DFT results

I-42d AgInSe2(110) on F-43m GaSb(110)
functional: r2SCAN+rVV10
remark: not checked against measurements
ΔE<sub>v</sub> (AgInSe<sub>2</sub> relative to GaSb): -0.89 eV
ΔE<sub>c</sub> (AgInSe<sub>2</sub> relative to GaSb): -0.85 eV

orthorhombic Cu<sub>2</sub>ZnSiS<sub>4</sub>(010)/monoclinic Nb<sub>2</sub>O<sub>5</sub>(001) heterojunction
functional: r2SCAN+rVV10 with HSE06 band edges
ΔE<sub>v</sub> (Cu<sub>2</sub>ZnSiS<sub>4</sub> relative to Nb<sub>2</sub>O<sub>5</sub>): 3.00 eV
ΔE<sub>c</sub> (Cu<sub>2</sub>ZnSiS<sub>4</sub> relative to Nb<sub>2</sub>O<sub>5</sub>): 1.59 eV

tetragonal TlInSe<sub>2</sub>(100)/hexagonal MnTe(10-10) heterojunction
functional: r2SCAN+rVV10 with HSE06 band edges
ΔE<sub>v</sub> (TlInSe<sub>2</sub> relative to MnTe): -0.65 eV

α-B<sub>6</sub>O(0001)/hexagonal MoS<sub>2</sub>(0001) heterojunction
functional: r2SCAN+rVV10 with HSE06 band edges
ΔE<sub>v</sub> (B<sub>6</sub>O relative to MoS<sub>2</sub>): -2.20 eV
ΔE<sub>c</sub> (B<sub>6</sub>O relative to MoS<sub>2</sub>): -0.84 eV

tetragonal HgCdTe<sub>2</sub>(100) [zincblende (110)]/cubic RbAu(110) heterojunction
functional: r2SCAN+rVV10 with HSE06 band edges
ΔE<sub>v</sub> (HgCdTe<sub>2</sub> relative to RbAu): -0.35 eV
ΔE<sub>c</sub> (HgCdTe<sub>2</sub> relative to RbAu): -0.09 eV

tetragonal Si<sub>3</sub>Ge(112) [diamond structure (110)]/columbite-type CaNb<sub>2</sub>O<sub>6</sub>(010) heterojunction
functional: r2SCAN+rVV10 with HSE06 band edges
ΔE<sub>v</sub> (Si<sub>3</sub>Ge relative to CaNb<sub>2</sub>O<sub>6</sub>): 4.63 eV
ΔE<sub>c</sub> (Si<sub>3</sub>Ge relative to CaNb<sub>2</sub>O<sub>6</sub>): 0.17 eV

cubic GaSb(100)/SnSe(010) [Cmcm] heterojunction
functional: r2SCAN+rVV10 with HSE06 band edges
ΔE<sub>v</sub> (GaSb relative to SnSe): 0.62 eV
ΔE<sub>c</sub> (GaSb relative to SnSe): 0.74 eV

tetragonal ZnF<sub>2</sub>(100)/cubic BP(110) heterojunction
functional: r2SCAN+rVV10 with HSE06 band edges
ΔE<sub>v</sub> (ZnF<sub>2</sub> relative to BP): -4.47 eV
ΔE<sub>c</sub> (ZnF<sub>2</sub> relative to BP): -0.27 eV